slab of Si(100)-(2×1) with each dimer atom capped by one H and 1.7 caps per nm² subsequently exchanged for F, recoil ejection of SiF from the surface, 1.18 nm² cell, 0 K, initial velocity along the outward normal given to the whole SiF unit, which is anchored by 3 Si-Si bonds and whose Si sits 1.51 Å below the top atom by RPBE on r2SCAN geometries (remark: the same calculation in r2SCAN missed its lab check on differences between elements' cohesive energies) → frozen-atom removal energy (to take neutral SiF far away with every atom frozen) 5.69 eV